First-principles data

LAK gives Pb2MoWO8 [I-4] a hole conductivity effective mass (directional harmonic mean) of 1.488 m₀ and a mixing energy relative to PbWO4 and PbMoO4 in the I41/a structure of 0.139 meV atom⁻¹. BLYP predicts that the (11-20) surface of alpha-GeTe [R3m] (10.4 Å film) has a calculated min. direct gap of 0.660 eV.